Computed values

When trigonal Cu3In2 [P-3m1] is calculated with PBEsol (remark: without LO-TO splitting), the highest optical phonon frequency at Γ is 208 cm-1.

When monoclinic SrCa4O5 [C2/m] is calculated with PBEsol (remark: without LO-TO splitting), the highest optical phonon frequency at Γ is 466 cm-1.

We ran rVV10 on monoclinic HgPtCl6 [C2/m] (remark: without LO-TO splitting) and found that its highest optical phonon frequency at Γ is 309 cm-1.

When cubic BNbO4 [F-43m] is calculated with SevenNet-l3i5 (machine-learned potential) (remark: without LO-TO splitting), the highest optical phonon frequency at Γ is 1095 cm-1.

We ran EAM (force field) on orthorhombic Ag7Al3 [Pmm2] (remark: without LO-TO splitting) and found that its highest optical phonon frequency at Γ is 260 cm-1.

We ran PET-MAD-S 1.6 (machine-learned potential) on ZrV3C4 [R-3m] (remark: without LO-TO splitting) and found that its highest optical phonon frequency at Γ is 752 cm-1.

We ran MACE-MPA-0 (machine-learned potential) on Ba2Cu3BiO6 [P4/mmm] (remark: without LO-TO splitting) and found that its highest optical phonon frequency at Γ is 606 cm-1.

We ran PBEsol on tetragonal Mg3Au2Zn [P4/mmm] (remark: without LO-TO splitting) and found that its highest optical phonon frequency at Γ is 280 cm-1.